- Cu4Pd3 (#148): SevenNet-0 (machine-learned potential) elastic constant C11 232.3 GPa, elastic constant C12 131.1 GPa, elastic constant C13 103.9 GPa, elastic constant C33 257.3 GPa, elastic constant C44 24.08 GPa
- ScSeCl (#59), nanosheet, 2L: HSE06+D3 electron affinity 4.20 eV
- KCl2 (C2/m): MACE-MPA-0 (machine-learned potential) formation energy -1.46 eV per atom
- GaZnIr2 (#123): vdW-DF-C09 (remark: doubtful: it includes the strain energy of another functional's geometry) formation energy -0.32 eV per atom
- Ta5Re6Si (Cmmm): PET-MAD-S 1.6 (machine-learned potential) bulk modulus 209 GPa
- Ag2KSbSe4 (100) (#121), 17.5 Å thick film: r2SCAN meta-GGA electron affinity 4.23 eV
- Sc2SbSe (R-3m), (10-10) surface, 10.2 Å film: MACE-MPA-0 (machine-learned potential) surface energy 0.93 J/m²
- MoRu2Ni, (100) film, about 8 Å thick ({11-20} on the underlying hexagonal axes), with Cu for the outermost Ni: HSEsol computed band gap 0.00 eV
- Ga4Ag3InS8 (#83): HSE06 hybrid DFT onset of strong absorption (10 per μm) 1.875 eV, reflectance at 589 nm 21.10 %, refractive index at 589 nm 2.563, extinction coefficient at 589 nm 0.546, refractive index at 193 nm 2.281, extinction coefficient at 193 nm 1.938
- HfTaC2 (P4/nmm), (100) surface, 6.4 Å film: HSE06 hybrid DFT work function 3.72 eV
- ZnMgS2 (100) (#62), 9.4 Å thick film: HSE06 hybrid DFT computed smallest direct gap 3.358 eV
- CdO (0001) (#194), 7.1 Å thick film: HSE06 hybrid DFT ionization potential 5.96 eV